Simulation summary

According to HSEsol, Sr on La's site in rhombohedral LaAlO3 in R-3c (in its lowest form at each charge) (remark: rough, as the host's stress is far from linear; not checked against measurements) has a pressure coefficient of the (+1/0) transition level relative to the valence band maximum of -4 meV/GPa and a pressure coefficient of EC − ε(+1/0) of -7 meV/GPa.